Calculated properties

When a neutral Se vacancy (site 4 of 4) in HfZr3S4Se4 (space group P1) (24-atom cell, from the pure elements) is calculated with r2SCAN (remark: doubtful: it includes the strain energy of another functional's geometry), the formation enthalpy is 3.59 eV.
When Fe substituting for Mn in hexagonal MnCoGe (space group P63/mmc) (8.33% Fe) is calculated with r2SCAN, the unit-cell edge length a is 4.070 angstrom, the c is 5.292 angstrom, the ⟨d⟩ from the doped site to its 14 NNs is 2.676 angstrom and the per-atom volume change ΔV/V_0 is -0.462 %.
We ran SevenNet-0 (machine-learned potential) on neutral gold on the platinum site in Ag1 Au4 Pt1 (space group Cmmm) (36-atom supercell, elemental reference states) and found that its formation enthalpy is -0.09 eV.
When a neutral vacancy on the phosphorus sublattice (site 3 of 4) in ordered GaP0.8Sb0.2 (space group Cm) (30-atom supercell, elemental reference states) is calculated with SOGGA11 (remark: doubtful), the formation enthalpy is 2.65 eV.
When neutral tellurium on the tin site (site 2 of 2) in Pt1 S3 Sn1 Te1 (space group Cm) (24-atom simulation cell) is calculated with MS-B86bl, the D(E) averaged from about 0.4 eV below to about 0.4 eV above E_F is 0.137 states/eV per atom.
When neutral interstitial calcium in Ca3 In12 Mg1 (space group P4/mmm) (32-atom supercell, elemental reference states) is calculated with SevenNet-l3i5 (machine-learned potential), the formation enthalpy is -0.39 eV.
We ran MACE-MPA-0 (machine-learned potential) on C8 Cr1 Mo4 Nb1 W2 (space group Cm) and found that its bulk modulus is 382 GPa.
When molybdenum incorporated on the yttrium sublattice in fergusonite YNbO4 (on 1 of 4 sublattice sites) is calculated with r2SCAN, the net magnetic moment of the simulation cell (spin only) is 3 Bohr magnetons.